DFT results

With r2SCAN+rVV10, we obtain for LiYGeSe4 (space group Pnma) a ΔEf of -1.21 eV atom⁻¹.
Calculations on Ba18Y11IrMo6O54 (space group P-1) with r²SCAN yield a ρ of 6.18 g cm⁻³, a decomposition energy (negative if stable) of 10 meV per atom and a cohesive energy of 6.18 eV atom⁻¹.